Calculated properties

DFT (PBEsol) predicts that A15 Ti3Pd has a ΔHf of -0.38 eV atom⁻¹.
r2SCAN meta-GGA gives monoclinic Rb2SrSnPbSe4 (#8) a ΔHf of -1.25 eV atom⁻¹.